Calculated properties

We ran RPBE on Ru(0001) under 1.5% of biaxial compression and found that its work function φ is 4.91 eV.
We ran rev-vdW-DF2 on the OH adlayer on the N-terminated ε-TaN(10-11) surface (1.12 nm² cell) (remark: at best metastable in rev-vdW-DF2) and found that its work function Φ at 11.6 nm⁻² is 4.64 eV, its mean net charge per adsorbate from Bader analysis, coverage 11.6 per nm² is -0.60 e, its work function Φ at 12.5 nm⁻² is 4.81 eV and its mean net charge per adsorbate from Bader analysis, coverage 12.5 per nm² is -0.59 e.
We ran HSE06-D3(BJ)//r2SCAN+rVV10 on the reaction O-SiH2(NEt2)* → O-SiH3* + EtN=CHMe (β-hydride elimination; following O-H* + SiH2(NEt2)2 → O-SiH2(NEt2)* + HNEt2; the grafted Si is bonded to one O of the surface) on non-crystalline SiO2 with 4.1 surface OH per nm² (1.45 nm² cell) (remark: not checked against measurements; one patch of a glass that a learned potential made) and found that its activation barrier is 2.76 eV and its reverse activation energy from the adsorbed products is 1.40 eV.
We ran PBEsol on an As_Si center in β-N4Si3 (charge +1) and found that its interatomic separation r(As-N) for the 4 N atoms closest to As is 1.79 Å and its k_stretch(As–N) for the 4 nearest N atoms is 17.7 eV/Å².
We ran ωB97M-V/C-PCM//B3LYP-D4 on the cleavage of the Si-N bond in Si(NH2)2(OH)-NHSiH3 (Si3N4 cluster model) by aqueous F⁻ in the presence of NH4⁺ (3 further explicit waters, etchant at 1 mol/L, its parts already together, an alternative to the lowest path found, associative path) (remark: this method missed its lab check; ωB97M-V's Si-N barriers are far below those from measured etch rates) and found that its Gibbs free energy barrier at 25 °C (largest rise from the reactants or any preceding minimum) is 61.2 kJ mol⁻¹.
We ran r2SCAN+rVV10//rev-vdW-DF2 on H2O* → OH* + H* on Al/Co-terminated CoAl(110) (remark: not checked against measurements; the slab's lower magnetic state isn't used) and found that its reaction energy at infinite separation of the adsorbed species is -1.45 eV.
We ran DD-PBE0 on an O vacancy in amorphous In-Zn oxide (In:Zn = 1:2) (156-atom sample no. 3, Fermi level at the conduction band minimum, against ½O2) (remark: a learned potential made the glass; not checked against measurements) and found that its ΔEf of the most stable configuration among the sites, q = +2 is 1.96 eV and its ΔEf of the most stable configuration among the sites, q = 0 is 1.97 eV.
When an atomic S adsorbate on the (111)-oriented surface of Pt (Fm-3m, no. 225) (unreconstructed, with the A step (close-packed, with a square microfacet), on the vicinal (557) surface with terraces 13.6 Å wide, one S per 8.3 Å of step, with S at the step, in an hcp hollow, bonded to 2 Pt of the step's edge and 1 Pt of the terrace) is calculated with RPBE on rescaled PBEsol geometries (remark: not checked against measurements), the E − E(most stable terrace site) is -0.15 eV.
We ran ωB97M-V/SMD//B3LYP-D4 on the third transition state in the aqueous cleavage of the Al-O bond of [Al(OH)3-OSi(OH)3]⁻ (a cluster model of a silicate of Al) by HF2⁻ (3 further explicit waters, etchant at 1 mol/L, a path on which the metal first binds the new group; at this point: Al-O breaks) (remark: continuum solvation is poor at so high a charge) and found that its Wiberg bond order between the central Al and the leaving O is 0.12, its IAO net charge q(Al) of the central atom is 1.55 e and its IAO charge q(O) of the leaving atom is -1.04 e.
When a Zr_Al center in Al3N4Y (Cm, no. 8) (an ordered alloy, on the 2a site with 4 N neighbours at a mean 1.95 Å) is calculated with DD-RSH-CAM (remark: this method missed its lab check on levels), the ZPL for capture of a valence-band hole (initial charge state 0) is 4.01 eV, the E_rel (h⁺ capture at q = 0) is 0.88 eV, the average vibrational quantum for hole capture by a center of charge 0 is 66 meV, the Huang–Rhys factor (lower bound) for hole capture in the 0 charge state is 13.3, the classical barrier for nonradiative hole capture in charge state 0 is 2.76 eV and the PL peak position for radiative hole capture by the 0 charge state is 3.13 eV.
We ran r2SCAN-D4/SMD//B3LYP-D4 with 12 explicit outer waters on the aqueous equilibrium [Hg(H2O)6]²⁺ + C5H7O2⁻ ⇌ [Hg(C5H7O2)(H2O)2]⁺ + 4 H2O (ligand, in any protonation state: acetylacetonate) (remark: the same calculation in ωB97M-V/SMD missed its lab check; the method's mean absolute error on like measurements is 1.9 log units) and found that its log10 of the stability constant at 25 °C is 11.3.
When tetragonal (P42/nmc) ZrO2 (clamped to the polar phase's (111) plane at +3% biaxial strain, in its own lowest orientation) is calculated with r2SCAN+rVV10 (remark: the tetragonal cell is distorted, and is tetragonal only on average; the atoms moved further after the cell was relaxed, which leaves some stress), the cell volume normalized per cation site is 34.64 Å^3 and the mean of the two in-plane normal stresses (positive in tension) is 2.8 GPa.
When tetragonal (P42/nmc) HfO2 with Sc on 6.25% of the cation sites and Ta on 6.25% of the cation sites (stress-free, one quasi-random Hf28Sc2Ta2O64 cell) is calculated with r2SCAN+rVV10, the mean Bader charge on Sc atoms is 2.13 e, the mean Bader charge on Hf atoms is 2.74 e, the mean Bader charge on Ta atoms is 3.03 e and the mean Bader charge on O atoms is -1.36 e.
We ran r2SCAN on HSE06 geometries on a Ge_Al center in alpha-Al2O3 (charge 0, spin 1/2, about C3 symmetry, nucleus: Al with 6 O at 1.84 to 1.99 Å, 3.46 Å from the atom with the most spin, mean of 3 alike) (remark: this charge is never the stable one; the isotropic part lacks core polarization) and found that its isotropic component of the aluminum-27 hyperfine interaction is 3.32 MHz and its ²⁷Al anisotropic hyperfine constant b (A∥ = a + 2b) is 0.71 MHz.
We ran DD-PBE0 on self-trapped holes (a peroxide at charge +2) in amorphous In-Zn oxide (In:Zn = 5:1) (on atoms within a few Å of an O site at the top of the valence band, originally bonded to Zn at 1.90 Å, In at 2.09 Å, In at 2.22 Å) (remark: a learned potential made the glass; not checked against measurements, and a related check on crystals missed; a single hole may be bound too weakly; one site in one model) and found that its (1+/2+) double donor level below the conduction band is 0.72 eV, its (0/1+) donor level below the conduction band is 1.64 eV, its (1+/2+) double donor level above the valence band is 1.94 eV and its (0/1+) donor level above the valence band is 1.02 eV.
We ran binary-encounter-Bethe (BEB) theory on Hartree-Fock orbitals with an ωB97M-V threshold on gaseous RuCpCl(CO) (name: carbonylchloro(cyclopentadienyl)ruthenium) (remark: not checked against measurements; Hartree-Fock's electronic state may differ from DFT's) and found that its total electron ionization (EI) cross-section maximum is 20.7 Å² and its electron energy at the ionization cross section maximum is 79 eV.